DFT results

Compound	Symmetry	Method	Remark	Result
As2NbPd	Pnma	r²SCAN	-	interband ε_2 at 3 eV 17; interband ε_2 at 5 eV 12
SrCr2SnO6	R3	r2SCAN+U	-	m_n* parallel to the (001) plane 0.71 m₀; m_e* along c 0.70 m₀
MgMoRh6	P4/mmm	r²SCAN	-	absolute value of the nuclear quadrupole coupling constant of molybdenum 1.56 MHz; highest zero-field quadrupole resonance frequency of the Mo nuclei 0.468 MHz
Ba4SrB3N6	Im-3m	r²SCAN	-	C_abs/V of a small sphere in water (400–700 nm) 3.2 μm²/μm³; C_abs/V of a small sphere in water (700–1350 nm) 14 μm²/μm³
AgTe2Se	R3m	r2SCAN+rVV10	-	closest Ag–Se contact distance 2.75 Å; closest Ag–Te contact distance 2.93 Å; closest Te–Se contact distance 3.03 Å
LiPbSb	P4/nmm	r2SCAN+rVV10	-	zz component of the Sb electric-field-gradient tensor in its principal axis system 4.84 ×10²¹ V/m²; antimony electric field gradient (EFG) asymmetry parameter 0.00; absolute value of the nuclear quadrupole coupling constant of antimony 63.5 MHz; highest zero-field quadrupole resonance frequency of the Sb nuclei 19.1 MHz
Ni2O4Zn	I41/a	r2SCAN+U	Some of its fitted couplings may be false, so none of these values can be relied on	Curie point 79 K; mean-field estimate of the ordering temperature 92 K; asymptotic Curie temperature 92 K; magnon energy bandwidth 72 meV; spin-wave stiffness 174 meV Å²; exchange stiffness A 2.0 pJ/m
C13H8F2N4S	C2/c	r2SCAN+rVV10	-	density of states effective mass for electrons 4.0 m₀; effective density of states in the conduction band at 300 K 2e+20 per cm³; energy distance from the lowest conduction band to the next 0.18 eV; m_h* 7.3 m₀; hole DOS mass m_dh 8.1 m₀; effective density of states in the valence band at 300 K 5.8e+20 per cm³
Cr3Si3V2	Ibam	r²SCAN	-	bulk elastic modulus 121 GPa
stannite copper cadmium tin sulfide	-	r²SCAN	-	in-plane (ab) hole effective mass 0.86 m₀; hole eff. mass (c direction) 1.0 m₀
Ag2SbSe4Y	P2/m	r2SCAN shifted to the HSE06 gap	-	calculated absorption onset energy minus bandgap 1.09 eV; photon energy at which the direct absorption coefficient reaches 10 μm⁻¹ 1.85 eV; direct-transition absorption coefficient α(589 nm) 35 per μm; ideal solar cell efficiency for a 0.5 μm thick absorber with direct absorption only 4.2 %
K2Mg2S3	C2/c	r2SCAN+rVV10	-	atomic volume 25.2 Å³ per atom
AgCd2InS4	Cm	r2SCAN+rVV10	-	single-crystal elastic constant C44 13.6 GPa; single-crystal elastic constant C55 15.8 GPa; single-crystal elastic constant C66 12.8 GPa; single-crystal elastic constant C15 7.4 GPa; single-crystal elastic constant C25 -0.3 GPa; single-crystal elastic constant C35 1.4 GPa
Co2Ni3Pt3	Pmmm	r²SCAN	-	absolute value of the spin moment μ_S at the Co site (SOC included) 2.22 μ_B; absolute value of the spin moment μ_S at the Ni site (SOC included) 0.91 μ_B; absolute value of the spin moment μ_S at the Pt site (SOC included) 0.43 μ_B; total spin magnetic moment with spin-orbit coupling 8.06 μB per formula unit
H6LiRbSi	P312	r2SCAN shifted to the HSE06 gap	-	photon energy at which the direct absorption coefficient reaches 1 μm⁻¹ 4.13 eV; calculated absorption onset energy minus bandgap 0.98 eV; photon energy at which the direct absorption coefficient reaches 10 μm⁻¹ 5.28 eV; direct-transition absorption coefficient α(589 nm) 0.00 per μm; ideal solar cell efficiency for a 0.5 μm thick absorber with direct absorption only 0.4 %
AsCuO5Sn	C2/c	r²SCAN	-	As 4s electron count per atom (filled states) 0.6; occupied As 4s band centre relative to E_F -11.70 eV; As 4p electron count per atom (filled states) 1.2; occupied As 4p band centre relative to E_F -7.81 eV; O 2p electron count per atom (filled states) 4.9; occupied O 2p band centre relative to E_F -5.43 eV
AuCa2Sr3	Immm	r²SCAN	-	mean Bader atomic volume of strontium 31.4 Å3; mean Bader atomic volume of calcium 62.2 Å3; mean Bader atomic volume of gold 53.5 Å3
Sr3LuIrO6	R-3c	r²SCAN	-	formation energy from the elements -2.77 eV atom⁻¹
Mg5Pt4Sn	P4/mmm	r²SCAN	-	modulus of rigidity (G) 31.0 GPa; tensile modulus 84.3 GPa; transverse contraction ratio 0.36; mass per unit volume 9.99 g/cm3; incompressibility K 98.2 GPa; universal elastic anisotropy (A_U) 2.8
LiRbS2Sn	C2/m	r2SCAN+rVV10	-	Bader partial charge averaged over Rb sites 0.82 e; Bader partial charge averaged over Li sites 0.87 e; Bader partial charge averaged over Sn sites 0.86 e; Bader partial charge averaged over S sites -1.27 e
B2CoNb2	P4/mbm	r²SCAN	-	interband ε_2 averaged over 800–2500 nm 29
NaBa2CeS4	P2/m	r2SCAN+rVV10	-	formation energy from the elements -2.20 eV atom⁻¹
Tutton salt Tl2Ni(SO4)2·6H2O	-	r2SCAN+U	-	magnetization M 0.06 μB/atom
CoPt4Zn	P4/mmm	r²SCAN	-	magnetization M 0.47 μB/atom